{"formula": "TeSeO6", "sg": "R-3", "xc": "AFQMC on cohesion (against r²SCAN)", "ΔE_coh (AFQMC − DFT) [eV per atom]": -0.06}
{"formula": "PbRbBr₃", "sg": "Pnma", "xc": "r²SCAN+rVV10", "calculated minimum direct energy gap [eV]": 2.53}
{"formula": "K2Pd3Se4", "sg": "Fmmm", "xc": "r2SCAN", "formation energy [eV per atom]": -0.8}
{"formula": "ScB₃C₃", "sg": "Pm-3n", "xc": "r2SCAN", "D_calc [g/cc]": 3.60, "cohesive energy per atom [eV per atom]": 6.46, "N(E_F) [per eV per atom]": 0.278}
{"formula": "MgLaAs", "sg": "P6₃/mmc", "xc": "PBE", "formation energy [eV per atom]": -0.8}
{"formula": "CsLiHgS2", "sg": "Cmme", "xc": "r²SCAN+rVV10", "formation energy [eV per atom]": -1.1}
{"formula": "AlK₂Cl₄F", "sg": "P4/mmm", "xc": "HSE06", "calculated minimum direct energy gap [eV]": 6.46}
{"formula": "V₂TaN₃", "sg": "P-6m2", "xc": "r2SCAN", "bulk modulus K [GPa]": 348}
{"formula": "FeNbH₃", "sg": "Cmcm", "xc": "r2SCAN", "magnetization M [Bohr magnetons per atom]": 0.0}
{"formula": "EuH₃", "sg": "Fm-3m", "xc": "r2SCAN", "volume per atom [Å³/atom]": 10}
{"formula": "AuCsCl₂F", "sg": "I4/mmm", "xc": "PBE", "magnetization M [Bohr magnetons per atom]": 0.0}
{"formula": "Ti2FeCu3Ga2", "sg": "Pn-3m", "xc": "r2SCAN", "volume per atom [Å³/atom]": 13}
{"formula": "Mn₂Cd₃Mg₃Te₈", "sg": "Pmn2₁", "xc": "r²SCAN+rVV10", "calculated band-gap energy [eV]": 2.1}
{"formula": "AuPS₄", "sg": "C2/m", "xc": "HSE06", "calculated minimum direct energy gap [eV]": 2.45}
{"formula": "CdThBr6", "sg": "P-31c", "xc": "HSE06", "calculated band-gap energy [eV]": 4.7}
{"formula": "Ca4LaRu", "sg": "C2/c", "xc": "r2SCAN", "D_calc [g/cc]": 2.98, "cohesive energy per atom [eV per atom]": 3.20, "N(E_F) [per eV per atom]": 0.823}